Simulation summary

rev-vdW-DF2 run on TaVSi4 (Cm), fixed TaNbSi4 cell finished: density of states within about 0.2 eV of the Fermi energy = 0.654 states/eV per atom
r2SCAN meta-GGA run on Zr2Ga (I4/mmm) finished: density of states within about 0.2 eV of the Fermi energy = 0.808 states/eV per atom, mean Fermi velocity ⟨vF⟩ = 3.795 10⁵ m/s, direction-averaged ωp = 4.464 eV, free-carrier plasma energy in the ab plane = 4.777 eV, Drude plasma energy ħω_p along the c axis = 3.761 eV, (ρλ)_avg over directions = 13.49 10⁻¹⁶ Ω m²
TASK run on L11 PtPd (R-3m) finished: density of states within about 0.2 eV of the Fermi energy = 1.785 states/eV per atom, mean Fermi velocity ⟨vF⟩ = 3.600 10⁵ m/s
HSE06 hybrid DFT run on In3BN2As2 (Cm) finished: density of states within about 0.2 eV of the Fermi energy = 0.051 states/eV per atom